Computed values

Sr₂ZnO₃ [Pnma], at 300 kelvin
functional: r2SCAN meta-GGA
lattice thermal conductivity: 4.1 W/(m·K)
kL (no isotope scattering): 4.1 W/(m·K)
κ_lat (grain size 100 nm): 3.0 W/(m·K)
lattice thermal diffusivity: 1.7 mm²/s
isochoric heat capacity Cv: 2.45 MJ/(m³ K)
anharmonic linewidth/frequency (heat-capacity-weighted, %): 2.4

MnB2O4 [C2/c], at 600 K
functional: r2SCAN+U
κph ∥ a: 3.8 W/(m·K)
κ_lat (b axis): 6.1 W/(m·K)
lattice thermal conductivity along the c axis: 8.5 W/(m·K)

AgMgPt2O6 [Cmmm], at 300 K
functional: r2SCAN meta-GGA
κph ∥ a: 16 W/(m·K)
κ_lat (b axis): 9.8 W/(m·K)
lattice thermal conductivity along the c axis: 28 W/(m·K)

LiGe2N3 [Cmc21], at 300 K
functional: r2SCAN meta-GGA
lattice thermal conductivity: 53 W/(m·K)
kL (no isotope scattering): 59 W/(m·K)
κ_lat (grain size 100 nm): 20 W/(m·K)
lattice thermal diffusivity: 21 mm²/s
isochoric heat capacity Cv: 2.52 MJ/(m³ K)
anharmonic linewidth/frequency (heat-capacity-weighted, %): 0.44

distorted infinite-layer CaFeO₂, at 300 kelvin
functional: r2SCAN+U
κph ∥ a: 9.9 W/(m·K)
κ_lat (b axis): 9.9 W/(m·K)
lattice thermal conductivity along the c axis: 6.2 W/(m·K)

Sr2PdIrO6 [C2/m], at 300 K
functional: r2SCAN meta-GGA
κph ∥ a: 4.8 W/(m·K)
κ_lat (b axis): 6.0 W/(m·K)
lattice thermal conductivity along the c axis: 8.0 W/(m·K)

thorium nitride bromide [P4/nmm], at 600 kelvin
functional: r2SCAN+rVV10
κph ∥ a: 5.5 W/(m·K)
κ_lat (b axis): 5.5 W/(m·K)
lattice thermal conductivity along the c axis: 0.79 W/(m·K)

SiAsS [P-1], at 600 kelvin
functional: r2SCAN+rVV10
κph ∥ a: 3.3 W/(m·K)
κ_lat (b axis): 8.8 W/(m·K)
lattice thermal conductivity along the c axis: 2.0 W/(m·K)